Simulation summary

* Ti₃B₂ (P4/mbm, #127), (201) face: DFT (r2SCAN) work function 4.12 eV